Computed values

Formula, Symmetry, System, Method, Remark, Net p spin on the atom (in its PAW sphere) [electrons]
monoclinic hafnia, "P2_1/c, monoclinic", "complex of O-site N and Li at an interstitial site, charge +1, spin 1/2, on the O site with 3 Hf at a mean 2.08 Å, about C1 symmetry, nucleus: O with 3 Hf at 2.03 to 2.16 Å, 2.86 Å from the atom with the most spin", HSE06, this charge is never the stable one, 0.019
monoclinic zirconium dioxide, "P2_1/c, monoclinic", "Zr-site Rh, charge 0, spin 1/2, about C1 symmetry, nucleus: O with 1 Rh at 2.08 Å and 3 Zr at 2.18 to 2.30 Å, 2.08 Å from the atom with the most spin", HSE06, -, 0.025
w-aluminum nitride, -, "Al-site Li, charge +1, spin 3/2, about C3v symmetry, nucleus: N with 3 Al at 1.87 Å and 1 Li at 2.01 Å, 3.28 Å from the atom with the most spin", HSE06, -, 0.169
α-aluminum oxide, "R-3c, rhombohedral", "complex of Al-site Ca and O-site F, charge -1, spin 1/2, about C1 symmetry, nucleus: O with 4 Al at 1.86 to 1.99 Å, 1.88 Å from the atom with the most spin", HSE06, this charge is never the stable one, 0.026